Calculations on the (010) surface plane of Al2GeSiO7 (#8) (thickness t = 11.8 Å) with PBEsol yield an ionization potential of 7.14 eV.

Calculations on the (100) surface plane of Ga2Al3As5 (#44) (thickness t = 6.1 Å) with LDA yield an ionization potential of 5.44 eV.

Calculations on the (11-20) surface plane of InGaSbAs (#160) (thickness t = 4.3 Å) with PBEsol yield an ionization potential of 4.99 eV.

With PBEsol, we obtain for the (11-20) surface of InGa4As4Sb (R3m) (6.2 Å film) an ionization potential of 4.90 eV.